* gallium nitride (GaN), interstitial Ir, total magnetic moment 0 μB for q = +3 and 1 μB for q = +2, metastable configuration at q = +2: HISS (remark: one charge is never the lowest (negative U); the carrier changes its orbital on the way; such barriers missed their lab check, and real ones can be far lower) electron capture barrier from Marcus theory (initial charge state +3) 0.17 eV, classical thermal barrier for hole capture from the 1D configuration-coordinate model, starting charge state +2 0.16 eV, hole capture barrier from Marcus theory (initial charge state +2) 0.16 eV
* diamond cubic Si [Fd-3m], vacancy of Si, net spin 1 μB at charge -1 and 0 μB at charge -2: DD-r2SCAN (remark: the spin is unsure; a lower electronic state was found; other motions may carry the capture; the carrier moves to other atoms on the way, and a lower barrier may exist; one vibration describes it poorly; such barriers missed their lab check, and real ones can be far lower) hole capture barrier from Marcus theory (initial charge state -2) 0.34 eV
* beta-Si3N4 [P63/m, No. 176], interstitial C, total magnetic moment 1 μB for q = +1 and 2 μB for q = 0, metastable configuration at q = +1: hybrid DFT (HSE06) (remark: the carrier changes its orbital on the way; one vibration describes it poorly; from an extrapolated curve; such barriers missed their lab check, and real ones can be far lower) electron capture barrier from Marcus theory (initial charge state +1) 0.67 eV, classical thermal barrier for hole capture from the 1D configuration-coordinate model, starting charge state 0 0.15 eV, hole capture barrier from Marcus theory (initial charge state 0) 0.15 eV
* monoclinic HfO2 [P21/c], Ba on Hf's site, net spin 0 μB at charge 0 and 1 μB at charge -1: HISS (remark: a lower electronic state was found; one charge is never the lowest (negative U); the carrier changes its orbital on the way; such barriers missed their lab check, and real ones can be far lower) electron capture barrier from Marcus theory (initial charge state 0) 0.04 eV
* cubic In2O3, Li on the In site, at the In site with 6 O neighbors (average distance 2.19 Å), spin moment 1 μB in the -1 charge state and 0 μB in the -2 charge state: hybrid DFT (HSE06) (remark: one charge is never the lowest (negative U); the carrier changes its orbital on the way; the host also self-traps holes; such barriers missed their lab check, and real ones can be far lower) hole capture barrier from Marcus theory (initial charge state -2) 0.03 eV
* 4H-SiC, Be on the C site, k-type C site, M = 0 μB (q = +2), M = 1 μB (q = +1), metastable structure at q = +1: HISS (remark: it has rearranged away from the named sites; one charge is never the lowest (negative U); such barriers missed their lab check, and real ones can be far lower) electron capture barrier from Marcus theory (initial charge state +2) 0.85 eV, classical thermal barrier for hole capture from the 1D configuration-coordinate model, starting charge state +1 0.72 eV, hole capture barrier from Marcus theory (initial charge state +1) 0.67 eV
* α-quartz SiO2 [P3221, No. 154], Nb on the Si site, spin-polarized, total moment 2 μB at charge state -1 and 1 μB at charge state -2: DFT (r2SCAN) (remark: a lower electronic state was found; one vibration describes it poorly; from an extrapolated curve; such barriers missed their lab check, and real ones can be far lower) electron capture barrier from Marcus theory (initial charge state -1) 0.63 eV, hole capture barrier from Marcus theory (initial charge state -2) 0.83 eV
* corundum (Al2O3), Ir on the Al site, spin-polarized, total moment 2 μB at charge state +2 and 1 μB at charge state +1: hybrid DFT (HSE06) (remark: such barriers missed their lab check, and real ones can be far lower) hole capture barrier from Marcus theory (initial charge state +1) 0.00 eV